- TaW₂Mo₃ (space group P4/mmm, #123): HSE06 C33 513.8 GPa, C44 118.3 GPa, ν (Hill average) 0.293, longitudinal acoustic velocity (polycrystalline average) 5.717 km/s, transverse acoustic velocity vT in polycrystalline form 3.095 km/s, θD^el 408.9 K
- HfIrGa₅ (space group P4/mmm, #123): PBEsol C33 201.1 GPa, C44 50.34 GPa, ν (Hill average) 0.328, longitudinal acoustic velocity (polycrystalline average) 4.314 km/s, transverse acoustic velocity vT in polycrystalline form 2.182 km/s, θD^el 285.0 K
- Y₄CuZn (space group P4/mmm, #123): PBEsol C33 80.41 GPa, C44 35.32 GPa, ν (Hill average) 0.272, longitudinal acoustic velocity (polycrystalline average) 4.142 km/s, transverse acoustic velocity vT in polycrystalline form 2.318 km/s, θD^el 264.3 K
- LaRu2Si2N (space group I4/mmm): PBEsol C33 278.1 GPa, C44 63.01 GPa, ν (Hill average) 0.344, longitudinal acoustic velocity (polycrystalline average) 6.099 km/s, transverse acoustic velocity vT in polycrystalline form 2.974 km/s, θD^el 396.4 K
- YZn2Al2 (space group I4/mmm): HSE06 C33 145.2 GPa, C44 65.31 GPa, ν (Hill average) 0.215, longitudinal acoustic velocity (polycrystalline average) 5.729 km/s, transverse acoustic velocity vT in polycrystalline form 3.450 km/s, θD^el 429.6 K
- MgLaNi₂P₂ (space group P3̄m1, #164): PBEsol C33 138.5 GPa, C44 70.25 GPa, ν (Hill average) 0.285, longitudinal acoustic velocity (polycrystalline average) 5.836 km/s, transverse acoustic velocity vT in polycrystalline form 3.199 km/s, θD^el 425.2 K
- WPd3In2 (space group P4/mmm): PBEsol C33 208.0 GPa, C44 72.74 GPa, ν (Hill average) 0.360, longitudinal acoustic velocity (polycrystalline average) 4.435 km/s, transverse acoustic velocity vT in polycrystalline form 2.073 km/s, θD^el 274.3 K
- CdSnCl₆ (space group R3̄, #148): PBEsol C33 54.11 GPa, C44 17.73 GPa, ν (Hill average) 0.258, longitudinal acoustic velocity (polycrystalline average) 3.420 km/s, transverse acoustic velocity vT in polycrystalline form 1.954 km/s, θD^el 222.5 K
- YTiN (space group P4/nmm, #129): HSE06 C33 290.6 GPa, C44 110.5 GPa, ν (Hill average) 0.217, longitudinal acoustic velocity (polycrystalline average) 7.322 km/s, transverse acoustic velocity vT in polycrystalline form 4.404 km/s, θD^el 576.3 K
- Sc₄C₂SbTe (space group P6̄m2, #187): PBEsol C33 191.7 GPa, C44 67.88 GPa, ν (Hill average) 0.246, longitudinal acoustic velocity (polycrystalline average) 6.029 km/s, transverse acoustic velocity vT in polycrystalline form 3.498 km/s, θD^el 444.8 K
- Ti₃Ir₂PtAl₃ (space group P6̄2m, #189): HSE06 C33 273.7 GPa, C44 108.9 GPa, ν (Hill average) 0.281, longitudinal acoustic velocity (polycrystalline average) 5.792 km/s, transverse acoustic velocity vT in polycrystalline form 3.195 km/s, θD^el 427.8 K
- MoTaCN (space group P31m, #157): PBEsol C33 703.7 GPa, C44 177.5 GPa, ν (Hill average) 0.272, longitudinal acoustic velocity (polycrystalline average) 6.924 km/s, transverse acoustic velocity vT in polycrystalline form 3.875 km/s, θD^el 576.1 K
- LaSc2Ga2 (space group I4/mmm): PBEsol C33 127.2 GPa, C44 44.80 GPa, unscreened plasma energy averaged over polarisation directions 2.956 eV, in-plane Drude plasma frequency 2.628 eV, Drude plasma energy ħω_p along the c axis 3.522 eV, orientation-averaged ρλ product 20.39 10⁻¹⁶ Ω m²
- CsHgInCl₆ (space group P312, #149): PBEsol C33 16.52 GPa, C44 5.84 GPa, ν (Hill average) 0.358, longitudinal acoustic velocity (polycrystalline average) 2.487 km/s, transverse acoustic velocity vT in polycrystalline form 1.171 km/s, θD^el 121.5 K
- Ca₂Pt₃Rh (space group R3̄m, #166): PBEsol C33 260.2 GPa, C44 64.39 GPa, unscreened plasma energy averaged over polarisation directions 4.087 eV, in-plane Drude plasma frequency 4.143 eV, Drude plasma energy ħω_p along the c axis 3.971 eV, orientation-averaged ρλ product 18.10 10⁻¹⁶ Ω m²
- CsInTe (space group P3m1, #156): PBEsol C33 22.98 GPa, C44 12.37 GPa, highest zone-center phonon frequency of the computed cell 126.6 cm^-1, ν (Hill average) 0.316, longitudinal acoustic velocity (polycrystalline average) 2.263 km/s, transverse acoustic velocity vT in polycrystalline form 1.173 km/s